We ran r2SCAN+U on orthorhombic SrMnO₂I (space group Cmcm) and found that its largest atomic magnetic moment is 3.24 μ_B, its saturation magnetisation μ_0M_s is 0.00 T and its ferromagnetic stabilization energy relative to the lowest competing magnetic order is -41 meV per magnetic atom.

We ran DFT (r2SCAN) on monoclinic Ca₈Mn₃N₈ (space group C2/m) and found that its crystal density is 3.25 g/cc, its energy relative to competing phases is 39 meV/atom, its atomization energy per atom is 4.39 eV per atom and its DOS at EF is 0.26 per eV per atom.